DFT results

Within DFT-PBEsol, a neutral Li interstitial in Se (P3$_1$21) (-1% biaxial (0001) strain, 27-atom supercell, elemental reference states) (remark: doubtful) is found to have a formation enthalpy of -0.7 eV.
A neutral In vacancy (site 4 of 4) in In$_7$As$_6$Sb (I$\bar{4}$m2) (pure-element reservoirs, 28-atom supercell) was studied in DFT-r2SCAN, where its formation enthalpy equals 2.9 eV.
Within DFT-PBEsol, a neutral Se-on-S antisite (site 2 of 3) in Cd4S3Se (P3m1) (32-atom cell, from the pure elements) is found to have a formation enthalpy of 0.2 eV.
A neutral Hg vacancy in BaHg (Pm$\bar{3}$m) (supercell of 32 atoms, under mercury-rich conditions) was studied in DFT-PBEsol (remark: doubtful: it includes the strain energy of another functional's geometry), where its formation enthalpy equals 1.5 eV.
A neutral S antisite on the Se site (next to 3 W) in NbW$_3$S$_5$Se$_3$ (Cm) (pure-element reservoirs, 24-atom supercell) was studied in PET-MAD-S 1.6 (machine-learned potential) (remark: doubtful: it includes the strain energy of another functional's geometry), where its formation enthalpy equals -0.5 eV.
Within PW91, a neutral Sn vacancy in Mg$_2$SnGeO$_6$ (R3) (pure-element reservoirs, 40-atom supercell) (remark: doubtful: it includes the strain energy of another functional's geometry) is found to have a formation enthalpy of 9.6 eV.
Within PET-OMat-S (machine-learned potential), a neutral Si interstitial in alpha-Si$_3$N$_4$ (P31c) (supercell of 28 atoms, under silicon-rich conditions) is found to have a formation enthalpy of 5.8 eV.
A neutral S antisite on the Se site in CuGaSSe (I2$_1$2$_1$2$_1$) (pure-element reservoirs, 32-atom supercell) was studied in PBE+D3(BJ) (remark: doubtful: it includes the strain energy of another functional's geometry), where its formation enthalpy equals -0.4 eV.
Within DFT-PBE, a neutral N vacancy (site 4 of 8) in ordered Ge$_{1.5}$Si$_{1.5}$N$_4$ (Pm) (pure-element reservoirs, 28-atom supercell) (remark: doubtful) is found to have a formation enthalpy of 5.1 eV.
Within r²SCAN+rVV10, a neutral Cu antisite on the Li site (site 2 of 2) in Li$_2$CuMoWO$_8$ (P1) (pure-element reservoirs, 26-atom supercell) (remark: doubtful: it includes the strain energy of another functional's geometry) is found to have a formation enthalpy of 3.2 eV.
A neutral O interstitial in ordered WS$_{1.5}$Se$_{0.5}$ (P3m1) (pure-element reservoirs, 24-atom supercell) was studied in PBE+rVV10L (remark: doubtful: it includes the strain energy of another functional's geometry), where its formation enthalpy equals 0.8 eV.
A neutral missing C atom in Nb2WCN2 (P3m1, trigonal) (24-atom supercell, elemental reference states) was studied in DFT-PBEsol, where its formation enthalpy equals 3.2 eV.
A neutral Al vacancy (4-fold site) in RuCuAl$_4$ (R$\bar{3}$m) (pure-element reservoirs, 24-atom supercell) was studied in DFT-PBEsol, where its formation enthalpy equals 2.6 eV.
Within rev-vdW-DF2, a neutral Li interstitial in Pb$_2$SnO$_3$ (P2$_1$/m) (pure-element reservoirs, 24-atom supercell) is found to have a formation enthalpy of 0.0 eV.
A neutral Zr antisite on the Hf site in Hf$_2$ZrSnO$_8$ (Fmm2) (pure-element reservoirs, 24-atom supercell) was studied in DFT (LDA) (remark: doubtful: it includes the strain energy of another functional's geometry), where its formation enthalpy equals 0.0 eV.
A neutral S interstitial in GaAlS$_3$ (P$\bar{1}$) (pure-element reservoirs, 30-atom supercell) was studied in DFT-PBEsol, where its formation enthalpy equals 1.6 eV.